First-principles data

| formula | case | functional | remark | nearest-neighbor Ru-N distance across the interface [Å] | nearest-neighbor Ru-Ti distance across the interface [Å] |
|---|---|---|---|---|---|
| coincidence interface of Ru(0001) with TiN(001) | 16:11 surface unit cells, twist angle 4.3°, in-plane strain in TiN of 3.1% and -0.2% | r2SCAN meta-GGA | an idealized interface | 2.16 | 2.44 |